Calculated properties

At the rev-vdW-DF2 level, the reaction WF<sub>6</sub>* + H* → WF<sub>5</sub>* + HF* on Si-terminated tetragonal WSi<sub>2</sub>(112) (remark: this method puts whole depositions too far uphill) shows a ΔE<sub>r</sub> (each adsorbed species calculated separately) of 0.81 eV.

According to PBE0-D3(BJ)//ωB97X-D3(BJ), the gas-phase ion-pair formation e⁻ + Ti(C5Me5)(OMe)2 → Ti(OMe)2⁺ + C5Me5⁻ + e⁻ (remark: not checked against measurements) has a thermochemical threshold at 0 K of 8.99 eV.

At the HSE06 on r2SCAN geometries level, 3C-SiC (F-43m) with Bi on 1.56% of the C sites (7.6×10²⁰ cm⁻³) (periodic array of neutral dopants, at the undoped r2SCAN lattice, no spin-orbit coupling) (remark: not checked against measurements) shows a Fermi energy measured from the bottom of the conduction band in the dopant-free host with as many added electrons and a uniform neutralizing background of 0.436 eV.

According to LC-ωPBE-D3(BJ)/SMD//B3LYP-D4, the aqueous oxidation of the Si-Ge bond of SiH(GeH3)2-GeH3 (a cluster model of SiGe) by peracetic acid (3 further explicit waters, etchant at 1 mol/L, an alternative to the lowest path found, one-step oxidation) (remark: this method missed its lab check; ωB97M-V's barriers for Ge and SiGe are far above those from measured etch rates) has a Gibbs energy of activation at 25 °C taken as the largest increase from the reactants or any preceding minimum of 142.6 kJ/mol.

At the ωB97X-D3(BJ) level, gaseous W(CO)(NO)⁻ (singlet, anion of: carbonyl(nitrosyl)tungsten) shows a W–C distance of 1.904 Å, a W–N distance of 1.749 Å and a θ_C-W-N of 88 deg.

According to PBE0-D3(BJ)/SMD//B3LYP-D4, the aqueous cleavage of the Ge-H bond of GeH(SiH3)2-H (a cluster model of SiGe) by F⁻ (3 further explicit waters, etchant at 1 mol/L, an alternative to the lowest path found, direct path with no adduct) (remark: this method missed its lab check; ωB97M-V's barriers for Ge and SiGe are far above those from measured etch rates) has a Gibbs energy of activation at 25 °C taken as the largest increase from the reactants or any preceding minimum of 185.7 kJ/mol.

At the DFT (PBEsol) level, a freestanding 0.8-nm-thick (110)-oriented thin film of AlCo in Pm-3m (4 atomic layers, with 8.9 H atoms/nm² adsorbed in an ordered layer on the top face, 300 K, current along [1-10]) (remark: not checked against measurements) shows a ballistic conductance divided by width (G<sub>b</sub>/W) of 5.49 G₀/nm, a ballistic conductance per unit area of 0.532 ×10¹⁵ S/m², a ballistic conductance per area normalized to the bulk value of 1.22, a conductivity normalised by its bulk value at the same constant τ of 0.959 and a ballistic conductance ratio G/G<sub>clean</sub> (same crystallographic direction) of 0.952.

According to DFT (PBEsol), the band of the rock of CH3 bonded to N (the 2nd highest in wavenumber of 3 such; 3 modes per cell) at the reacting site after the step Ge-H* + Hf(NMe2)4 → Ge-Hf(NMe2)3* + HNMe2 on H-saturated Ge(100)-2×1 (two H per dimer, one on each Ge) (1.3 nm² cell) (remark: not checked against measurements; the product may have lower forms; rough, from few k-points) has an in-plane IR intensity per cell (x + y) of 4.2 km/mol.

At the PBEsol (partly with r2SCAN force constants) + T-matrix and Boltzmann transport level, C on B's site in BN in F-43m (charge -1, C relaxed off the site, no free-carrier scattering, 1e20 defects/cm³) (remark: the same calculation in r2SCAN missed its lab check on dopants that give free carriers; the defect's scattering is probably a little low) shows a reduction in lattice thermal conductivity at 300 K of 47 % and an increase in inverse thermal conductivity at 300 K of 1.0 m K/kW.

According to PBEsol ΔSCF on r2SCAN+rVV10 geometries, a surface W atom (bonded to 10 W, and to O and C of the adsorbate; 0.1 Å above the adsorbate-free surface's top heavy atom; one of 3 alike) beside reacted tricarbonyl(1,3-cyclohexadiene)ruthenium (split into C8H8O2Ru (on W) and CO (on W)) on bare W(110) (coverage 0.88 per nm²) (remark: its lab check passed, but had no case like this; other products may be lower) has a W 4f7/2 BE (vs. E<sub>F</sub>, one-point calibration to experiment) of 31.59 eV and an E<sub>B</sub>(W 4f7/2) − E<sub>B</sub>(substrate W 4f7/2) of 0.20 eV.

According to DFT (r2SCAN), Si on Zn's site near the interface of amorphous Al2O3 on amorphous InGaZn4O7 (2.6 Å into the amorphous InGaZn4O7 from interface 1) (remark: one site in one model; shallow levels aren't counted) has a lowest-formation-energy charge state across the whole amorphous InGaZn<sub>4</sub>O<sub>7</sub> band gap of 2 e.

At the r2SCAN+rVV10//PBE0-D3(BJ) level, the gas-phase reaction RuCp2 → RuCp + Cp (remark: not checked against measurements) shows a reaction enthalpy at 298 K of 582.9 kJ/mol.